Calculated properties

Crystal	Space group	System	Functional	Median energy of the optical transitions [eV]
tetragonal Cd1 Hg1 Se4 Ti1	I-4	-	r2SCAN	3.557
B3 MgTe	-	-	r2SCAN	5.523
tetragonal S2 Te1 Y2	I4/mmm	using the Bi2S2Te cell parameters	PBEsol	3.400
SrBi2HfO6	R3	-	HSE06+BSE	6.045